DFT results

## tetragonal TaO2(100) on a fcc Pt(111) substrate
r²SCAN+rVV10 results
work of separation: 2.30 J/m2
shortest nearest-neighbour distance across the interface: 2.71 Å
work function of TaO2 minus that of Pt: -1.37 eV

## orthorhombic CaAg(010) on a rhombohedral Bi(0001) substrate
r²SCAN+rVV10 results
work of separation: 1.05 J/m2
shortest nearest-neighbour distance across the interface: 2.85 Å
work function of CaAg minus that of Bi: -1.25 eV

## rhombohedral RbHoS2(11-20) on a hexagonal MoTe2(0001) substrate, coincidence cell 2
r²SCAN+rVV10 results
work of separation: 0.303 J/m2
shortest nearest-neighbour distance across the interface: 3.55 Å
dipole-induced potential shift at the interface: -0.333 eV

## bcc Na(100) on a tetragonal WSi2(001) substrate, coincidence cell 3
r²SCAN+rVV10 results
work of separation: 1.54 J/m2
shortest nearest-neighbour distance across the interface: 3.02 Å
work function of Na minus that of WSi2: -1.89 eV

## I-42d CuAlTe2(001) on I-4 ZnIn2Te4(001), fit 3
r²SCAN+rVV10 results
work of separation: 0.457 J/m2
shortest nearest-neighbour distance across the interface: 2.78 Å
dipole-induced potential shift at the interface: 0.666 eV

## cubic TmAu(111) on a cubic FeNi3(111) substrate
r²SCAN+rVV10 results
work of separation: 3.14 J/m2
shortest nearest-neighbour distance across the interface: 2.58 Å
work function of TmAu minus that of FeNi3: -1.47 eV

## P-4m2 Ga2AsP(112) [zincblende (110)] on Fd-3m Ge(110), fit 2
r²SCAN+rVV10 results
work of separation: 2.17 J/m2
shortest nearest-neighbour distance across the interface: 2.38 Å
dipole-induced potential shift at the interface: -0.112 eV

## cubic CuCl(110) on an orthorhombic P(010) substrate
r²SCAN+rVV10 results
work of separation: 0.404 J/m2
shortest nearest-neighbour distance across the interface: 2.21 Å
dipole-induced potential shift at the interface: 0.531 eV